Computed values

Within DFT-r2SCAN, a Ga vacancy with added H near the interface of amorphous Al2O3 on amorphous InGaZnO4 (2.2 Å into the amorphous InGaZnO4 from interface 1) (remark: one site in one model; includes a wider rearrangement of the stack; the passivant doesn't stay bonded at the defect; not checked against measurements) is found to have a H binding energy at fixed charge state q = 0 (free-atom reference, positive = bound) of 4.65 eV.

Within DFT-HSE06, N_O+H near the a-SiO2/a-InGaZnO4 interface (model 2) (at a depth of 1.8 Å in amorphous SiO2 from interface 1) (remark: one site in one model; includes a wider rearrangement of the stack; the passivant doesn't stay bonded at the defect; not checked against measurements) is found to have a H binding energy at fixed charge state q = +3 (free-atom reference, positive = bound) of 5.31 eV.

Within HISS, P on Si's site with added H near the interface of SiO2 on Si(001) (3.7 Å into the Si from interface 1) (remark: one site in one model; not checked against measurements) is found to have a binding energy relative to an isolated H atom with the Fermi level at the Si valence band maximum (positive = bound) of 1.36 eV, a binding energy relative to an isolated H atom with the Fermi level at Si midgap (positive = bound) of 1.29 eV and a H binding energy with respect to the isolated atom, Fermi energy at the conduction-band edge of Si (positive if binding is favourable) of 1.99 eV.

Within DFT-HSE06, V_In with added H near the a-HfO2/a-In3GaZn2O8 interface (at a depth of 3.2 Å in amorphous In3GaZn2O8 from interface 1) (remark: one site in one model; includes a wider rearrangement of the stack; not checked against measurements) is found to have a H binding energy at fixed charge state q = +1 (free-atom reference, positive = bound) of 4.35 eV and a H binding energy at fixed charge state q = 0 (free-atom reference, positive = bound) of 4.65 eV.

Within DFT-r2SCAN, Si_db + H (site back-bonded to three Si) near the interface of an Al2O3 film on a Si(001) substrate (0.9 Å deep in Si, interface 1, top Al2O3/Si(001) interface) (remark: one site in one model; a lower structure may be missing; the same calculation in HSE06 missed its lab check) is found to have a H binding energy at fixed charge state q = 0 (free-atom reference, positive = bound) of 3.16 eV, a binding energy relative to an isolated H atom with the Fermi level at the Si valence band maximum (positive = bound) of 3.16 eV, a binding energy relative to an isolated H atom with the Fermi level at Si midgap (positive = bound) of 3.16 eV and a H binding energy with respect to the isolated atom, Fermi energy at the conduction-band edge of Si (positive if binding is favourable) of 2.78 eV.

Within DFT-HSE06, H added to a threefold-coordinated C atom (bonded to three Si) near the interface of SiO2 with the polar surfaces of 4H-SiC (0.9 Å from the SiO2/4H-SiC(000-1) C-face interface (interface 2), on the 4H-SiC side) (remark: one site in one model; a lower structure may be missing; this method missed its lab check) is found to have a H binding energy at fixed charge state q = 0 (free-atom reference, positive = bound) of 4.43 eV, a binding energy relative to an isolated H atom (positive if bound) with the Fermi level at the 4H-SiC valence band maximum of 4.43 eV, an energy released on binding a free H atom with the Fermi level in the middle of the 4H-SiC band gap of 4.43 eV and a H binding energy E_b (free-atom reference, positive if bound, E_F at the 4H-SiC CBM) of 3.16 eV.

Within DFT-HSE06, an O vacancy with added H near the interface of amorphous HfO2 on amorphous InGaZnO4 (1.0 Å into the amorphous InGaZnO4 from interface 1) (remark: one site in one model; includes a wider rearrangement of the stack; a lower structure may be missing; the passivant doesn't stay bonded at the defect; not checked against measurements) is found to have a H binding energy at fixed charge state q = +2 (free-atom reference, positive = bound) of 1.33 eV, a H binding energy with E_F at the valence band edge of a-InGaZnO4 (free-atom reference, positive = bound) of 5.68 eV, a binding energy E_b referenced to an isolated H atom, positive for a bound state, for the Fermi level at the middle of the amorphous InGaZnO4 band gap of 4.37 eV and a binding energy of H relative to a free H atom (positive if bound), Fermi level at the CBM of amorphous InGaZnO4 of 3.06 eV.

V_O with added H near the a-Al2O3/a-InGaZn4O7 interface (at a depth of 0.4 Å in amorphous Al2O3 from interface 2) was studied in DFT-HSE06 (remark: one site in one model; a nearby site is lower; a lower state of another sort isn't counted; includes a wider rearrangement of the stack; an unsure charge correction; a lower structure may be missing; the passivant doesn't stay bonded at the defect; not checked against measurements), where its H binding energy with E_F at the valence band edge of a-InGaZn4O7 (free-atom reference, positive = bound) equals 6.45 eV, its binding energy E_b referenced to an isolated H atom, positive for a bound state, for the Fermi level at the middle of the amorphous InGaZn4O7 band gap equals 5.21 eV and its binding energy of H relative to a free H atom (positive if bound), Fermi level at the CBM of amorphous InGaZn4O7 equals 3.98 eV.

an O vacancy with added H near the interface of amorphous Al2O3 on bixbyite In2O3(001) (4.7 Å into the bixbyite In2O3 from interface 1) was studied in DFT-r2SCAN (remark: one site in one model; not checked against measurements), where its H binding energy at fixed charge state q = +1 (free-atom reference, positive = bound) equals 2.96 eV and its E_bind(H) (isolated-atom reference, exothermic positive, E_F = E_CBM of bixbyite In2O3) equals 2.88 eV.

Within HISS, V_O with added H near the a-Al2O3/a-InGa3Zn2O8 interface (at a depth of 4.9 Å in amorphous InGa3Zn2O8 from interface 1) (remark: one site in one model; a lower structure may be missing; the passivant doesn't stay bonded at the defect; includes a wider rearrangement of the stack; its depth differs with its charge; not checked against measurements) is found to have a H binding energy with E_F at the valence band edge of a-InGa3Zn2O8 (free-atom reference, positive = bound) of 6.14 eV and a binding energy E_b referenced to an isolated H atom, positive for a bound state, for the Fermi level at the middle of the amorphous InGa3Zn2O8 band gap of 4.24 eV.

an In vacancy with added H near the interface of amorphous HfO2 on amorphous In2O3 (3.0 Å into the amorphous In2O3 from interface 1) was studied in DFT-r2SCAN (remark: one site in one model; includes a wider rearrangement of the stack; a broken-symmetry spin state; its depth differs with its charge; not checked against measurements), where its H binding energy at fixed charge state q = +3 (free-atom reference, positive = bound) equals 4.82 eV and its H binding energy at fixed charge state q = +2 (free-atom reference, positive = bound) equals 4.54 eV.

Within DFT-HSE06, W substituting for Ga, with H added, near the a-HfO2/a-InGa3Zn2O8 interface (at a depth of 1.5 Å in amorphous InGa3Zn2O8 from interface 1) (remark: one site in one model; includes a wider rearrangement of the stack; not checked against measurements) is found to have a binding energy of H relative to a free H atom (positive if bound), Fermi level at the CBM of amorphous InGa3Zn2O8 of 3.70 eV.

Within DFT-r2SCAN, an O vacancy with added H near the interface of amorphous HfO2 on amorphous InGaZn4O7 (0.9 Å into the amorphous InGaZn4O7 from interface 2) (remark: one site in one model; the passivant doesn't stay bonded at the defect; includes a wider rearrangement of the stack; not checked against measurements) is found to have a H binding energy at fixed charge state q = +1 (free-atom reference, positive = bound) of 3.78 eV.

Within DFT-r2SCAN, Mg on In's site with added H near the interface of amorphous Al2O3 on amorphous In3GaZn2O8 (2.4 Å into the amorphous In3GaZn2O8 from interface 1) (remark: one site in one model; includes a wider rearrangement of the stack; not checked against measurements) is found to have a H binding energy at fixed charge state q = +1 (free-atom reference, positive = bound) of 4.32 eV and a H binding energy with E_F at the valence band edge of a-In3GaZn2O8 (free-atom reference, positive = bound) of 4.67 eV.